r²SCAN gives missing O atom near the interface of a SiO2 film on Si(001) (0.0 Å into the Si from interface 1, total charge 0, reaction: Si-Si + H2 → Si-H + H-Si) (remark: one path at one site in one model; the reactants have a lower arrangement; the products have a lower arrangement; not checked against measurements) a reaction energy ΔE_r (E_FS − E_IS) of -0.23 eV.